First-principles data

trifluoroacetylacetone (enol) adsorbed on hydroxylated monoclinic HfO2(-111), with 2.3 terminal OH and 2.3 bridging OH per nm², coverage 0.76 per nm², reacted: split into C5H4O2F3 (on Hf) and H (on O), 1 O-H bond opened by rev-vdW-DF2//r2SCAN+rVV10 (remark: not checked against measurements; other products may be lower) => E_ads for reactive adsorption from the gas phase (negative if exothermic) -1.77 eV